Simulation summary

[G0W0 from r²SCAN] CdScTe (P4/nmm), start: r²SCAN: τ_e at 2 eV (G₀W₀) = 1.9 fs, G0W0 electron inelastic mean free path at 2 eV = 0.5 nm, τ_h at 2 eV (G₀W₀) = 7.2 fs, G0W0 hole inelastic mean free path at 2 eV = 3.5 nm, G0W0 electron inelastic mean free path at 5 eV = 0.5 nm
[G0W0 from r²SCAN] ZrTi3 (Pmmn), start: r²SCAN: τ_e at 2 eV (G₀W₀) = 2.6 fs, G0W0 electron inelastic mean free path at 2 eV = 0.6 nm, τ_h at 2 eV (G₀W₀) = 2.9 fs, G0W0 hole inelastic mean free path at 2 eV = 0.7 nm, G0W0 electron inelastic mean free path at 5 eV = 0.3 nm
[G0W0 from r²SCAN] ZrIr (Cmcm): τ_e at 2 eV (G₀W₀) = 9.8 fs, G0W0 electron inelastic mean free path at 2 eV = 2.9 nm, G0W0 electron inelastic mean free path at 5 eV = 0.7 nm, τ_h at 2 eV (G₀W₀) = 10.0 fs, G0W0 hole inelastic mean free path at 2 eV = 3.1 nm
[G0W0 from r²SCAN] Sb5Te4 (P-3m1), start: r²SCAN: τ_e at 2 eV (G₀W₀) = 6.7 fs, G0W0 electron inelastic mean free path at 2 eV = 4.5 nm, τ_h at 2 eV (G₀W₀) = 12.7 fs, G0W0 hole inelastic mean free path at 2 eV = 8.5 nm, G0W0 electron inelastic mean free path at 5 eV = 2.1 nm
[G0W0 from r²SCAN] TiTaN2 (P6_3/mmc): τ_e at 2 eV (G₀W₀) = 1.9 fs, G0W0 electron inelastic mean free path at 2 eV = 0.5 nm, G0W0 electron inelastic mean free path at 5 eV = 0.4 nm, τ_h at 2 eV (G₀W₀) = 6.6 fs, G0W0 hole inelastic mean free path at 2 eV = 3.1 nm
[G0W0 from r²SCAN] InSn4 (P6/mmm): τ_e at 2 eV (G₀W₀) = 12.0 fs, G0W0 electron inelastic mean free path at 2 eV = 16.8 nm, G0W0 electron inelastic mean free path at 5 eV = 3.4 nm, τ_h at 2 eV (G₀W₀) = 7.6 fs, G0W0 hole inelastic mean free path at 2 eV = 8.7 nm
[G0W0 from r²SCAN] Mg2PdSb (F-43m): τ_e at 2 eV (G₀W₀) = 7.2 fs, G0W0 electron inelastic mean free path at 2 eV = 6.6 nm, G0W0 electron inelastic mean free path at 5 eV = 1.8 nm, τ_h at 2 eV (G₀W₀) = 8.0 fs, G0W0 hole inelastic mean free path at 2 eV = 4.3 nm
[G0W0 from r²SCAN] AgCdZn2 (Cmcm), start: r²SCAN: τ_e at 2 eV (G₀W₀) = 21.1 fs, G0W0 electron inelastic mean free path at 2 eV = 26.9 nm, τ_h at 2 eV (G₀W₀) = 14.0 fs, G0W0 hole inelastic mean free path at 2 eV = 17.1 nm, G0W0 electron inelastic mean free path at 5 eV = 4.4 nm